Simulation summary

Task: estimate the r2SCAN result for monoclinic Pt2Ni2GeSi3 (space group Pm, #6) (+1.6% biaxial strain in (001), no Poisson relaxation).
Answer: DOS near EF (about ±0.2 eV) 0.226 states/eV per atom

Task: estimate the PBEsol result for B2 AuZn (space group Pm-3m) (+2% biaxial strain in the (001) plane).
Answer: DOS near EF (about ±0.2 eV) 0.236 states/eV per atom, mean Fermi speed 14.56 10⁵ m/s and mean biaxial stress (tension positive) 0.291 GPa

Q: What does PBE give for epsilon-TaN (space group P-62m, #189) (+3% biaxial strain parallel to (0001)) (remark: doubtful)?
A: The DOS near EF (about ±0.2 eV) is 0.103 states/eV per atom.

Task: estimate the PBEsol result for Nb2CAs MAX phase (space group P63/mmc, #194) (-0.75% biaxial strain parallel to (0001)).
Answer: DOS near EF (about ±0.2 eV) 0.374 states/eV per atom, strain-induced change in total energy 1.713 meV per atom and mean biaxial stress (tension positive) -2.112 GPa